Task: estimate the rVV10 result for V2W2S7Se (space group P1).
Answer: D(E) averaged from about 0.4 eV below to about 0.4 eV above E_F 0.282 states/eV per atom, spin polarization around the Fermi energy -37.52 % and largest local spin magnetic moment μ_spin 0.775 Bohr magnetons

Q: What does PBEsol+DMFT give for a neutral Fe vacancy defect in titanium iron sulfide (Ti3FeS6) (space group P-31c) (40-atom cell)?
A: The largest screened d-shell local moment in the paramagnetic phase is 3.024 Bohr magnetons and the largest instantaneous d-electron local moment is 3.154 Bohr magnetons.

Task: estimate the r²SCAN result for zirconium oxide (ZrO) (space group C2/m).
Answer: E_form -2.75 eV/atom

Q: What does HSE12s give for a neutral Au-on-Nb antisite defect in Nb-Pt-Au compound Nb2Pt9Au (space group P4/mmm) (24-atom cell)?
A: The D(E) averaged from about 0.4 eV below to about 0.4 eV above E_F is 0.601 states/eV per atom.